Sn₃WO₆ in C2/c, no. 15
functional: r2SCAN+U
bulk modulus K: 29 GPa

Zr₈O₃N₂ in C2/m, no. 12
functional: r²SCAN
bulk modulus K: 183 GPa

BaMo3Se3 in P63/m
functional: r²SCAN
bulk modulus K: 60 GPa

Rh₃Bi₂Se₂ in C2/m, no. 12
functional: r²SCAN
bulk modulus K: 54 GPa

Li₂RhGa in F4̄3m, no. 216
functional: PBEsol
bulk modulus K: 91 GPa

Ta₂Se in C2/m, no. 12
functional: r²SCAN
bulk modulus K: 143 GPa

Bi₄Se₃ in R3̄m, no. 166
functional: r2SCAN+D4
bulk modulus K: 32 GPa

LiAcS₂ in P2₁/c, no. 14
functional: r2SCAN+rVV10
bulk modulus K: 55 GPa

Ni2VTe3 in P63/mmc
functional: r²SCAN
bulk modulus K: 61 GPa